Simulation summary

r2SCAN meta-GGA gives LaTh3 (Pm-3m) a bulk modulus of 46 GPa. r2SCAN meta-GGA predicts that titanium nickel aluminum silicide (Ti₃Ni₃AlSi₂) (P6̄2m, hexagonal) has a bulk modulus of 169 GPa. DFT (PBE) predicts that NaBH4 (Cc) has a bulk modulus of 14 GPa. When NaBH4 (Fm-3m) is measured, the bulk modulus is 15 GPa. r2SCAN meta-GGA gives nickel zinc germanide (NiZnGe) (Pnma, orthorhombic) a bulk modulus of 120 GPa. DFT (PBE) predicts that B20 RhGe (P213) has a bulk modulus of 100 GPa. r2SCAN meta-GGA gives Nb3B4H4 (Cmmm) (no spin) a bulk modulus of 75 GPa. r2SCAN meta-GGA predicts that rhenium nickel beryllium silicide (Re₂Ni₂BeSi) (Cmcm, orthorhombic) has a bulk modulus of 304 GPa. r2SCAN+rVV10 gives gold scandium selenide (AuScSe₂) (R3̄m, rhombohedral) a bulk modulus of 61 GPa. r2SCAN meta-GGA predicts that barium rhodium antimonide (BaRh₂Sb₂) (I4/mmm, tetragonal) has a bulk modulus of 65 GPa. r2SCAN+U gives ferric arsenate (FeAsO₄) (P2₁/c, monoclinic) a bulk modulus of 40 GPa. r2SCAN meta-GGA predicts that calcium copper nitride (CaCuN) (P4₂/mmc, tetragonal) has a bulk modulus of 103 GPa. DFT (PBE) gives beta-strontium cyanamide a bulk modulus of 57 GPa. r2SCAN+rVV10 predicts that cesium bismuth telluride (CsBiTe₂) (P3̄m1, trigonal) has a bulk modulus of 29 GPa. r2SCAN meta-GGA gives intermetallic Ce₃PaSc₂ (I4₁/amd, tetragonal) a bulk modulus of 44 GPa. r2SCAN meta-GGA gives strontium metavanadate (SrV₂O₆) (C2/m, monoclinic) a bulk modulus of 35 GPa. r2SCAN meta-GGA predicts that intermetallic La₃Pb (Pm3̄m, cubic) has a bulk modulus of 41 GPa. r2SCAN+rVV10 predicts that magnesium tetraboride (MgB₄) (Pnma, orthorhombic) has a bulk modulus of 166 GPa. r2SCAN+rVV10 gives potassium yttrium beryllium nitride (KYBe₄N₄) (P4/nbm, tetragonal) a bulk modulus of 95 GPa. r2SCAN+rVV10 gives rhenium oxytrichloride (ReOCl₃) (P2₁/c, monoclinic) a bulk modulus of 16 GPa. r2SCAN meta-GGA predicts that intermetallic W₄Ga (R3̄m, rhombohedral) has a bulk modulus of 273 GPa. DFT (PBE) predicts that Lu3ZrRh4 (Im-3m) has a bulk modulus of 133 GPa. r2SCAN meta-GGA gives lead aluminum tantalum oxide (Pb₂AlTaO₆) (Fm3̄m, cubic) a bulk modulus of 192 GPa. r2SCAN meta-GGA predicts that LaNiSi (I41md) has a bulk modulus of 97 GPa. r2SCAN meta-GGA gives GdPt2In (P63/mmc) a bulk modulus of 132 GPa.